Simulation summary

## lead monosulfide in Fm-3m, #225, lattice fixed to that of BaS
HSE06@PBE results
computed band gap: 1.43 eV
measured: unstrained PbS (cubic, Fm-3m): band gap 0.41 eV (298 K)

## Sr4ZrTi3O12 in Pmmm, #47, +1% biaxial strain parallel to (010), zero out-of-plane strain
GGA-PBEsol results
remark: doubtful
hole mass (harmonic mean over directions): 1.230 m_e